Computed values

* hydroxyl-terminated wurtzite ZnO(0001) with bridging OH at a surface density of 5.6 nm⁻², surface Zn atom (bonded to 3 O, and to O of the adsorbate; 1.3 Å below the adsorbate-free surface's top heavy atom) beside the adsorbed product of the step O-H* + Sn(OMe)4 → O-Sn(OMe)3* + MeOH, at a coverage of 0.92/nm²: r²SCAN on r²SCAN+rVV10 geometries (remark: the slab has an unscreened polarization field; the product may have lower forms) atoms-in-molecules (AIM) charge on Zn in the ground state 1.30 e, final-state partial charge on Zn from Bader analysis, including the charge of the core hole 1.88 e
* Zn interstitial in a-Cu<sub>50</sub>Ta<sub>50</sub>, inserted into the largest voids, then relaxed, average over sites: r2SCAN (remark: a learned potential made the glass) Zn Bader charge at the local minimum -0.20 e, volume enclosed by the zero-flux surfaces around Zn at its equilibrium site 13.1 Å3, atomic magnetic moment of Zn at a local energy minimum 0 μ_B, shortest interatomic distance from Zn after relaxation 2.34 Å
* sphalerite (ZnS), S vacancy paired with a S vacancy, charge 0, atom: Zn with 2 S at 2.41 to 2.47 Å and 2 Zn at 2.64 to 2.86 Å, part of the defect: r2SCAN QTAIM atomic charge of Zn in the ground state 0.38 e, Zn Bader charge variation ΔQ with respect to the perfect lattice -0.56 e
* zinc blende ZnSe, Sc incorporated on the Zn sublattice, charge +1, atom: Zn with 4 Se at 2.43 to 2.50 Å, 4.1 Å from the defect: r2SCAN QTAIM atomic charge of Zn in the ground state 0.80 e, Zn Bader charge variation ΔQ with respect to the perfect lattice 0.00 e
* hexagonal Ta<sub>5</sub>N<sub>6</sub> (P6<sub>3</sub>/mcm, No. 193), Zn incorporated on the N sublattice: r2SCAN Bader charge on Zn 0.56 e, atomic magnetic moment of zinc 0 μ_B, relaxation volume 3.7 Å3, minimum Zn-N distance 2.15 Å, minimum Zn-Ta distance 2.65 Å
* cubic Ta (Im-3m, No. 229), Zn interstitial migration: r2SCAN Bader atomic charge of zinc in the transition-state configuration -0.96 e, Zn magnetic moment at the saddle point 0 μ_B, saddle-point relaxation volume 21.1 Å3, shortest Zn-Ta interatomic distance at the saddle point 2.31 Å